Computed values

| Crystal | Case | Method | Remark | Work function change upon coating [eV] |
|---|---|---|---|---|
| bare Cu(110) | ordered monolayer of the amine C8H19N (R-NH2 → RNH2*, R = octyl), 3.72 molecules per nm², 1 per cell | rev-vdW-DF2 | this kind of calculation missed its lab check; such changes were mostly too negative; a thicker slab binds a little more weakly | -2.09 |